Simulation summary

According to PET-OMAD-S (machine-learned potential), NiAs-type nickel bismuthide (P6₃/mmc) has a frequency of the lowest Γ-point optical mode (negative values denote imaginary frequencies) of 95.24 cm-1.